DFT results

Within SevenNet-0 (machine-learned potential), BeHg3Te4 (P-4m2) is found to have a V/N of 32.6 A^3/atom.